DFT results

clean (110)-oriented NiAl surface, surface Ni atom (bonded to 6 Al and 3 Ni, and to O of the adsorbate; 0.2 Å below the adsorbate-free surface's top heavy atom; one of 2 alike) beside intact adsorbed O3, coverage 1.08 per nm² by PBEsol ΔSCF on r2SCAN+rVV10 geometries (remark: its lab check passed, but had no case like this; at best metastable, as a reacted form is lower) => Ni 2p3/2 core-level binding energy (CLBE, Fermi-level reference, aligned to one measured peak) 852.50 eV, Ni 2p3/2 core-level shift with respect to the substrate line -0.37 eV